First-principles data

gas-phase reaction ZnCl(NHMe) → ZnCl + NHMe / ωB97M-V//PBE0-D3(BJ) (remark: not checked against measurements) / bond dissociation enthalpy at 298 K: 303.6 kJ/mol / Gibbs energy of reaction at 298 K and 1 bar: 259 kJ/mol / Gibbs energy of reaction at 500 K and 1 bar: 227 kJ/mol / Gibbs energy of reaction at 700 K and 1 bar: 196 kJ/mol
gas-phase ligand-exchange reaction WOCl$_4$ + SiH$_2$Cl$_2$ → WH(O)Cl$_3$ + SiHCl$_3$ / transition-state theory with Eckart tunneling on PBE0-D3(BJ)//ωB97X-D3(BJ) (remark: not checked against measurements) / log10 of the rate constant in cm³ molecule⁻¹ s⁻¹ (100 °C, high-pressure limit): -24.8 / log10 of the rate constant in cm³ molecule⁻¹ s⁻¹ (200 °C, high-pressure limit): -22.7 / log10 of the rate constant in cm³ molecule⁻¹ s⁻¹ (300 °C, high-pressure limit): -21.4 / log10 of the rate constant in cm³ molecule⁻¹ s⁻¹ (400 °C, high-pressure limit): -20.5
one H2S molecule on free-standing graphene with a six-atom hole (one ring) whose 6 rim atoms are replaced by O, at the transition state for passing through / r2SCAN+rVV10 (remark: within the noise) / harmonic wavenumber of the guest with the sheet held still (8th highest mode): 93 cm-1
an O vacancy in amorphous In-Ga-Zn oxide (In:Ga:Zn = 4:2:3) / r²SCAN (remark: a learned potential made the glass; not checked against measurements; the RPA puts such levels lower in energy) / standard deviation over samples of the transition level (+2/0, between each charge's most stable site): 0.10 eV
free pair of neutral bromine and xenon atoms, μ < 0 if Xe is δ−, lowest-energy electronic solution found / scalar-relativistic r2SCAN / dipole moment (0.3 Å apart): -2.49 D / dipole moment (0.35 Å apart): -1.29 D / dipole moment (0.4 Å apart): -1.51 D / dipole moment (0.45 Å apart): -2.38 D / dipole moment (0.5 Å apart): -1.01 D / dipole moment (0.6 Å apart): -0.69 D
FeSi-type ruthenium monosilicide (space group P2$_1$3), Sb-on-Si substitution ($\mathrm{Sb_{Si}}$) / HSE06 / distance from the Sb atom to its nearest neighbour, Ru (charge +1): 2.47 Å / displacement of the Sb atom from the lattice site (charge +1): 0.06 Å / distance from the Sb atom to its nearest neighbour, Ru (charge 0): 2.51 Å / displacement of the Sb atom from the lattice site (charge 0): 0.01 Å
gas-phase reaction Hf(OH)3 → Hf(OH)2 + OH / a collision-limit estimate on ωB97M(2)//PBE0-D3(BJ) (remark: not checked against measurements) / log10 of an upper bound on the high-pressure rate constant in s⁻¹ (200 °C): -40.7 / log10 of an upper bound on the high-pressure rate constant in s⁻¹ (300 °C): -30.7 / log10 of an upper bound on the high-pressure rate constant in s⁻¹ (400 °C): -23.8
α-alumina, Fe-on-Al substitution ($\mathrm{Fe_{Al}}$), charge +1, spin 1, about C1 symmetry, nucleus: O with 1 Fe at 1.87 Å and 3 Al at 1.88 to 2.03 Å, 1.87 Å from the atom with the most spin, the lower in isotropic coupling's size of 2 such / r2SCAN on HSE06 geometries (remark: in a test radical the isotropic part was over 25% off the all-electron value) / isotropic ¹⁷O hyperfine coupling a: -2.89 MHz / axial ¹⁷O hyperfine coupling b (A∥ = a + 2b): 3.69 MHz
amorphous indium gallium oxide with an atomic In:Ga ratio of 1:5, Ga atom (with a share of the trapped electrons; neighbours O at 1.91, 1.94, 2.05 and 2.14 Å; nearest metal In at 2.64 Å; 1.76 Å from the defect) at an O vacancy (charge 0; the missing O was bonded to 1 In and 2 Ga; nearest metals In at 1.5 Å, Ga at 1.8 Å, Ga at 2.5 Å, Ga at 3.4 Å and Ga at 3.7 Å) / r2SCAN ΔSCF (remark: not checked against measurements; a learned potential made the glass) / core-level Ga 2p binding-energy shift (relative to its element's mean in the defect-free film): -0.29 eV
one P atom filling a single Ti vacancy 1.8 Å beneath the Si-terminated (111) facet of TiSi$_2$ (C54), unit cell with a < b < c, P leaves the site during geometry optimization / RPBE on rescaled rev-vdW-DF2 geometries (remark: the same calculation in rev-vdW-DF2 missed its lab check on pure metals; the clean surface is partly reconstructed; metastable, as the impurity lies lower away from the site) / substitution energy (P taken from gaseous PH3 minus 3/2 H2, Ti returned to solid Ti): 3.27 eV / segregation energy (from the like site 4.7 Å deep, negative if this site is favored): -0.74 eV
LiNbO3-type lithium tantalate, As-on-O substitution ($\mathrm{As_{O}}$) / r2SCAN with HSE06 band edges (remark: the host's gap is unsure; this method missed its lab check) / transition level above valence band (+3/+1): 3.83 eV / transition level below conduction band (+3/+1): 1.60 eV / transition level above valence band (+1/-1): 3.94 eV / transition level below conduction band (+1/-1): 1.50 eV
low-density amorphous structure of InGaZnO$_4$ at 5.53 grams per cubic centimetre, O atom (of a hydroxyl; neighbours In at 2.13 Å (which has 4 O), In at 2.25 Å (6 O), In at 2.40 Å (6 O); H at 0.978 Å; 0.98 Å from the defect) at an O vacancy holding two H (charge +2; as one H on metal and a hydroxyl; the missing O was bonded to 2 In and 2 Zn; nearest metals In at 1.9 Å, In at 2.1 Å, Zn at 2.4 Å, Zn at 3.1 Å and Ga at 3.6 Å) / HSE06 ΔSCF on r2SCAN geometries (remark: a learned potential made the glass; without the cell's charged background, about 0.2 eV higher per unit of positive charge) / core-level O 1s binding-energy shift (relative to its element's mean in the defect-free film): 1.78 eV
tungsten at the Σ5 [001](310) symmetrical tilt grain boundary in fcc copper, taking the place of copper atoms, 4.95 solute atoms per square nanometre / PBEsol + Landauer transport (remark: the same calculation in r2SCAN missed its lab check on pure metals' clean boundaries; may not be converged) / specific resistance added to the clean boundary's: 0.804 fΩ m² / specific resistance: 0.955 fΩ m² / mean electron reflection probability: 52.3 % / Landauer conductance per area: 0.5476 ×10¹⁵ S/m²
amorphous indium zinc oxide with an atomic In:Zn ratio of 1:3, Zn atom (bonded to 5 O; to 4 O without the defect; 2.68 Å from the defect) at interstitial H (charge -1; as a hydroxyl; nearest metals Zn at 2.0 Å, Zn at 2.2 Å, Zn at 2.6 Å, In at 2.6 Å and Zn at 2.7 Å) / r²SCAN (remark: such values missed their lab check; a learned potential made the glass; it may ionize in a larger cell; metals trap two of the electrons, and in HSE06 such forms are almost never as stable as charge +1) / quadrupole coupling C_Q of ⁶⁷Zn: -10.5 MHz / field-gradient asymmetry η: 0.87
h-boron nitride (space group P6$_3$/mmc), Zn interstitial ($\mathrm{Zn_{i}}$) / HSE06 / distance from the Zn atom to its nearest neighbour, N (charge +2): 2.21 Å / distance from the Zn atom to its nearest neighbour, N (charge +1): 2.44 Å / distance from the Zn atom to its nearest neighbour, B (charge 0): 2.49 Å / distance from the Zn atom to its nearest neighbour, B (charge -1): 2.05 Å
RhBr + O⁺ + 2e⁻ channel in the electron ionization of gas-phase RhOBr / PBE0-D3(BJ)//ωB97X-D3(BJ) (remark: not checked against measurements) / thermochemical threshold energy at 0 K: 17.52 eV
*NH$_2$ → *NH + *H over Pt(111) / rev-vdW-DF2 / N-H distance in the transition state (breaking bond): 1.42 Å / magnitude of the transition state's imaginary frequency (rigid slab): 1117 cm-1 / net Bader charge on the adsorbate in the transition state: -0.26 e / zero-point correction to the forward barrier: -0.19 eV
the aqueous cleavage of the Si-N bond of Si(NH2)(OH)2-NH2 (a cluster model of silicon nitride) by OH⁻, 3 further explicit waters, etchant at 1 mol/L, associative path / LC-ωPBE-D3(BJ)/SMD//B3LYP-D4 (remark: this method missed its lab check; the change with temperature is unreliable; ωB97M-V's Si-N barriers are far below those from measured etch rates) / log10 of the Eyring rate per bond in s⁻¹ (80 °C, 1 mol/L of etchant): 3.3
4H-silicon carbide (space group P6$_3$mc), $\mathrm{V_{Si}}$-mediated $\mathrm{As_{Si}}$ diffusion, path: the lowest for long-range travel within one plane, charge -2 / DD-r2SCAN (remark: a rival form or path lies close; not checked against measurements) / migration volume (positive if pressure raises the barrier): -2.0 Å³
diamond-cubic Ge (space group Fd-3m), H migration by the interstitial mechanism, path: the lowest for long-range travel, charge +1 / HSE06 / migration barrier: 0.61 eV
amorphous mixed oxide of indium, gallium and zinc in the atomic proportions 2:1:1, Zn atom (bonded to 4 O; 3.53 Å from the defect) at an O vacancy (charge 0; the missing O was bonded to 2 In, 1 Ga and 1 Zn; nearest metals Zn at 1.4 Å, In at 2.3 Å, In at 2.4 Å, Ga at 2.4 Å and Zn at 3.5 Å) / LAK on r2SCAN geometries (remark: such values missed their lab check; a learned potential made the glass; it may ionize in a larger cell) / quadrupole coupling C_Q of ⁶⁷Zn: 21.2 MHz
the transition state in the aqueous oxidation of the Si-H bond of Si(SiH3)3-H (a cluster model of silicon) by peracetic acid, 3 further explicit waters, etchant at 1 mol/L, one-step oxidation; at this point: Si-O forms, H-O forms, Si-H breaks, O-O breaks and 2 H transfers / B3LYP-D4/C-PCM / Si-H distance (bond to the leaving group): 1.597 Å / magnitude of the imaginary frequency: 786 cm-1 / Si-O distance (forming bond): 2.901 Å / angle between the forming bond and the bond to the leaving group: 10 degrees
wurtzite GaN (space group P63mc), B on Ga's site next to interstitial N, charge +2, spin 1/2, about Cs symmetry, nucleus: N with 1 B at 1.46 Å and 3 Ga at 1.94 to 2.07 Å, 2.41 Å from the atom with the most spin / HSE06 / isotropic ¹⁴N hyperfine coupling a: 5.95 MHz / axial ¹⁴N hyperfine coupling b (A∥ = a + 2b): 1.35 MHz / quadrupole coupling eQVzz/h of ¹⁴N: -1.22 MHz / field-gradient asymmetry η: 0.20 / net spin on the atom (in its Voronoi cell): 0.022 electrons / net s spin on the atom (in its PAW sphere): 0.002 electrons
a-HfO$_2$ with an OH site density of 6.7 sites/nm², dichlorobis(cyclopentadienyl)hafnium adsorbed on a full inhibitor layer of aniline (bound by aniline + OH* → C6H6N* + H2O; 4.2 per nm²), less one molecule per cell,, slab cell with a surface area of 1.19 nm² / r2SCAN+rVV10 (remark: one patch of a glass that a learned potential made) / shortest distance from the molecule's Cl to the surface's H: 2.65 Å / height of the precursor's Hf above the undisturbed layer's top heavy atom: 0.6 Å / net Bader charge of the adsorbed molecule: 0.00 e
model SiOCH: methylated a-SiO$_2$, 2.8 Si-CH$_3$ nm⁻², 1.4 OH nm⁻², reaction O-H* + SiH3Me → O-SiH2Me* + H2 (SiH3Me = methylsilane), slab cell with a surface area of 1.45 nm² / ωB97M-V//r2SCAN+rVV10 (remark: not checked against measurements; one patch of a glass that a learned potential made; the slab may have a lower form) / reaction energy (from the separated reactants to the adsorbed products): -1.23 eV / reaction energy (from the separated reactants to the separated products): -1.18 eV / desorption energy of the gaseous product: 0.06 eV
gas-phase reaction RhCp(CO)(N2) → RhCp(CO) + N2 / a collision-limit estimate on PBE0-D3(BJ) (remark: not checked against measurements; a ground state's spin is unsure) / log10 of an upper bound on the high-pressure rate constant in s⁻¹ (200 °C): 5.1 / log10 of an upper bound on the high-pressure rate constant in s⁻¹ (300 °C): 7.2 / log10 of an upper bound on the high-pressure rate constant in s⁻¹ (400 °C): 8.8
free pair of neutral nickel and xenon atoms, most stable electronic state found / scalar-relativistic r2SCAN / highest occupied orbital energy (2.2 Å apart): -3.95 eV / highest occupied orbital energy (2.4 Å apart): -4.17 eV / highest occupied orbital energy (2.6 Å apart): -4.09 eV / highest occupied orbital energy (2.8 Å apart): -4.16 eV
initially bare anatase TiO2(101), after adsorbing 7.8 HBr per nm², 1.16 nm² cell / r2SCAN+rVV10 (remark: a rebuilt layer, which a real surface needn't reach; from a provisional projection) / mean ICOHP of the intact back bonds to O before the modification (surface Ti bonded to 1 Br of the added atoms): -4.61 eV / mean ICOHP of the intact back bonds to O after the modification (surface Ti bonded to 1 Br of the added atoms): -4.05 eV
aqueous conversion of [WO3F(OH)]²⁻ (distorted trigonal bipyramidal, singlet) to [WO3F(OH)(H2O)]²⁻ (octahedral, singlet), balanced with H2O(l) / LC-ωPBE-D3(BJ)/SMD//B3LYP-D4 with no outer waters (remark: not checked against measurements) / standard Gibbs energy change at 25 °C: 23.6 kJ/mol
SiO2 on the polar faces of GaN, Ga atom (bonded to 3 O at 1.78 to 1.92 Å and 1 N at 1.97 Å; 2.5 Å from the defect's centre; 1.2 Å into the amorphous SiO2 from the interface at the N face (000-1) of GaN) at interstitial H (charge +1; 3.6 Å into the amorphous SiO2 from the interface at the N face (000-1) of GaN) in a stack / HSE06 ΔSCF (remark: atoms' shifts narrowly missed their lab check; one small model of the interface) / core-level Ga 2p binding-energy shift (relative to the same atom without the defect): 1.28 eV
fault with a displacement of approximately [0.7 -0.7 0.5] that started as the 1/2[1 -1 1] antiphase boundary on the (1 1 0) plane of CsCl-type NiAl / r2SCAN + Landauer transport (remark: this method missed its lab check on pure metals' clean boundaries; it slid to another displacement vector as it relaxed) / specific resistance: 0.368 fΩ m² / mean electron reflection probability: 27.4 % / Landauer conductance per area: 0.7463 ×10¹⁵ S/m²
hydroxylated (010) β-Ga$_2$O$_3$ (OH coverage: 5.8 nm⁻² terminal, 5.8 nm⁻² bridging), band of the O-H stretch of hydrogen-bonded OH bonded to two Ga (the highest in wavenumber of 4 such; 2 modes per cell), A$_{cell}$ = 1.4 nm² / r2SCAN+rVV10 / mean length of the stretching bonds: 0.976 Å / hydrogen-bond length from H to O: 1.89 Å